First-principles data

Within HSEsol, a nanosheet of NiC4N2H8O4 (C2/m, No. 12) (1L) is found to have a computed electronic band gap of 4.17 eV.

The (110) surface of MgW4Ir5 (P4/mmm) (5.9 Å film) was studied in rev-vdW-DF2, where its computed electronic band gap equals 0.00 eV.

Within SCAN+rVV10, a (110)-oriented surface of CsAgS3 (C2/c, No. 15) (10.3-Å-thick slab) (remark: doubtful: a label or description may not fit the structure that was computed) is found to have a computed electronic band gap of 1.91 eV.

Within HSE06, V3W5 (P4/mmm, No. 123) is found to have a computed electronic band gap of 0.00 eV.